First-principles data

compound	symmetry	case	theory	computed electronic gap between occupied and empty levels [eV]
WMoTe4	P-6m2	Br substituting for Te (next to 3 W), 6.25% Br	GGA-PBE	0.000